Calculated properties

Within DFT (r2SCAN), PuTc$_2$Ge$_2$C [P4/mmm] is found to have a DOS(E$_F$) (with SOC) of 0.85 per eV per atom.

SrMg$_5$Sn$_3$ [Cmcm] was studied in DFT (r2SCAN), where its DOS(E$_F$) (with SOC) equals 0.09 per eV per atom.